Simulation summary

Formula  Symmetry  Method  Computed band gap [eV]
GeIr2O6  #51  HSE06  0.00
Hf2ZnSrO6  #2  r2SCAN  4.53
PbIn2P2  #194  r²SCAN+rVV10  0.00
Cs2PtC4N4  #140  HSE06  1.50